An ordered monolayer of the carboxylic acid C5H10O2 (R-COOH → RCOO* + H*, R = butyl, H* on a surface anion) on bare Cu2O(111) (4.84 molecules per nm², 3 per cell) was studied in optB88-vdW on rev-vdW-DF2 geometries (remark: this kind of calculation missed its lab check; such changes were mostly too negative; a non-stoichiometric surface may be more stable; not every molecule is bonded to the surface; protons moved, so the layer isn't quite the equation's product; includes a rearrangement of the surface), where its vacuum level shift ΔE_vac on coating, excluding band bending equals -1.20 eV. Within rev-vdW-DF2, an ordered monolayer of the carboxylic acid C12H24O2 (R-COOH → RCOO* + ½ H2, R = undecyl) on bare Cu(111) (5.21 molecules per nm², 2 per cell) (remark: this kind of calculation missed its lab check; such changes were mostly too negative) is found to have a work-function modification Δϕ due to the coating of -1.02 eV. An ordered monolayer of the carboxylic acid C11H5F17O2 (R-COOH → RCOO* + ½ H2, R = 1H,1H,2H,2H-perfluorodecyl) on clean W(110) (grafting density 2.83 molecules/nm², 1 per simulation cell) was studied in rev-vdW-DF2 (remark: this kind of calculation missed its lab check; such changes were mostly too negative), where its work-function modification Δϕ due to the coating equals -0.92 eV. Within r2SCAN+rVV10 on rev-vdW-DF2 geometries, an ordered monolayer of the sulfonic acid C4H10O3S (R-SO3H → RSO3* + H*, R = butyl, H* on a surface anion) on clean monoclinic WO₃(001) (grafting density 1.84 molecules/nm², 1 per simulation cell) (remark: this kind of calculation missed its lab check; such changes were mostly too negative; protons moved, so the layer isn't quite the equation's product) is found to have a vacuum level shift ΔE_vac on coating, excluding band bending of -0.87 eV. An ordered monolayer of the alcohol C10H5F17O (R-OH → RO* + H*, R = 1H,1H,2H,2H-perfluorodecyl, H* on a surface anion) on clean monoclinic HfO₂(-111) (grafting density 2.29 molecules/nm², 1 per simulation cell) was studied in rev-vdW-DF2 (remark: this kind of calculation missed its lab check; such changes were mostly too negative), where its vacuum level shift ΔE_vac on coating, excluding band bending equals -1.22 eV. An ordered monolayer of the alcohol C18H38O (R-OH → RO* + ½ H2, R = octadecyl) on clean Mo(110) (grafting density 4.09 molecules/nm², 2 per simulation cell) was studied in rev-vdW-DF2 (remark: this kind of calculation missed its lab check; such changes were mostly too negative), where its work-function modification Δϕ due to the coating equals -1.98 eV. An ordered monolayer of the carboxylic acid C9H18O2 (R-COOH → RCOO* + H*, R = octyl, H* on a surface anion) on adsorbate-free α-Al₂O₃(0001) (grafting density 5.11 molecules/nm², 1 per simulation cell) was studied in optB88-vdW on rev-vdW-DF2 geometries (remark: this kind of calculation missed its lab check; such changes were mostly too negative), where its vacuum level shift ΔE_vac on coating, excluding band bending equals -0.44 eV. Within optB88-vdW on rev-vdW-DF2 geometries, an ordered monolayer of the thiol C4H10S (R-SH → RS* + ½ H2, R = butyl) on bare (100)-oriented TiN surface (grafting density 4.48 molecules/nm², 2 per simulation cell) (remark: this kind of calculation missed its lab check; such changes were mostly too negative; noisy by about 0.05 eV) is found to have a work-function modification Δϕ due to the coating of 0.90 eV. An ordered monolayer of the alcohol C8H18O (R-OH → RO* + H*, R = octyl, H* on a surface anion) on anatase-type TiO₂ with a clean exposed (101) plane (grafting density 3.45 molecules/nm², 2 per simulation cell) was studied in optB88-vdW on rev-vdW-DF2 geometries (remark: this kind of calculation missed its lab check; such changes were mostly too negative; protons moved, so the layer isn't quite the equation's product), where its vacuum level shift ΔE_vac on coating, excluding band bending equals -1.47 eV. An ordered monolayer of the phosphonic acid C4H11O3P (R-PO(OH)2 → RPO3H* + H*, R = butyl, H* on a surface anion) on bare monoclinic ZrO2(-111) (2.25 molecules per nm², 1 per cell) was studied in rev-vdW-DF2 (remark: this kind of calculation missed its lab check; such changes were mostly too negative; protons moved, so the layer isn't quite the equation's product), where its vacuum level shift ΔE_vac on coating, excluding band bending equals -1.04 eV. An ordered monolayer of the phosphonic acid C8H19O3P (R-PO(OH)2 → RPO3* + H2, R = octyl) on clean Ru(0001) (grafting density 3.17 molecules/nm², 1 per simulation cell) was studied in BEEF-vdW on rev-vdW-DF2 geometries (remark: this kind of calculation missed its lab check; such changes were mostly too negative), where its work-function modification Δϕ due to the coating equals -0.76 eV. Within r2SCAN+rVV10 on rev-vdW-DF2 geometries, an ordered monolayer of the thiol C11H24S (R-SH → RS* + ½ H2, R = undecyl) on clean Co(0001) (grafting density 3.81 molecules/nm², 1 per simulation cell) (remark: this kind of calculation missed its lab check; such changes were mostly too negative) is found to have a work-function modification Δϕ due to the coating of -1.85 eV. An ordered monolayer of the carboxylic acid C19H38O2 (R-COOH → RCOO* + ½ H2, R = octadecyl) on clean Ag(111) (grafting density 3.97 molecules/nm², 2 per simulation cell) was studied in optB88-vdW on rev-vdW-DF2 geometries (remark: this kind of calculation missed its lab check; such changes were mostly too negative; noisy by about 0.05 eV), where its work-function modification Δϕ due to the coating equals -0.17 eV. Within optB88-vdW on rev-vdW-DF2 geometries, an ordered monolayer of the aminosilane C12H29NSi (O-H* + R-SiMe2(NMe2) → O-SiMe2R* + HNMe2, R = octyl) on α-quartz SiO₂(0001) with a surface concentration of geminal silanols of 9.7 × 10¹⁴ cm⁻² (grafting density 1.95 molecules/nm², 2 per simulation cell) (remark: this kind of calculation missed its lab check; such changes were mostly too negative) is found to have a vacuum level shift ΔE_vac on coating, excluding band bending of -0.91 eV. Within r2SCAN+rVV10 on rev-vdW-DF2 geometries, an ordered monolayer of the phosphonic acid C12H27O3P (R-PO(OH)2 → RPO3H* + H*, R = dodecyl, H* on a surface anion) on bare wurtzite ZnO(10-10) (grafting density 3.98 molecules/nm², 2 per simulation cell) (remark: this kind of calculation missed its lab check; such changes were mostly too negative; a proton has passed between the heads, so the equation gives their average form) is found to have a vacuum level shift ΔE_vac on coating, excluding band bending of 0.00 eV. An ordered monolayer of the alkyne C10H18 (Si-H* + R-C≡CH → Si-CH=CHR*, R = octyl) on (2×1)-reconstructed Si(100) surface with each dimer atom capped by a single H (grafting density 3.38 molecules/nm², 2 per simulation cell) was studied in BEEF-vdW on rev-vdW-DF2 geometries (remark: this kind of calculation missed its lab check; such changes were mostly too negative), where its vacuum level shift ΔE_vac on coating, excluding band bending equals -0.91 eV. Within rev-vdW-DF2, an ordered monolayer of the carboxylic acid C19H38O2 (R-COOH → RCOO* + ½ H2, R = octadecyl) on clean Au(111) (grafting density 3.92 molecules/nm², 2 per simulation cell) (remark: this kind of calculation missed its lab check; such changes were mostly too negative; without the herringbone reconstruction) is found to have a work-function modification Δϕ due to the coating of -0.76 eV.